DFT results

crystal & symmetry & case & theory & net spin moment [μ_B/atom] \\
\hline
MnSe & R-3m & at 4 GPa & BLYP & 0.0 \\